Computed values

Compound, Space group, Theory, Calculated energy gap [eV]
TlGaSeTe, P-6m2, B3LYP, 0.37